DFT results

Within r2SCAN meta-GGA, a free-standing 3.08 nm thick (100) film of Ir (Fm-3m) (16 atomic layers, 300 K, current along [001]) (remark: not checked against measurements) is found to have a ballistic conductance per width of 67.2 G₀/nm, a ballistic conductance per cross-sectional area of 1.69 ×10¹⁵ S/m², a ratio to the bulk's ballistic conductance per area of 0.835 and a ratio to the bulk's conductivity (at the same constant relaxation time) of 0.701.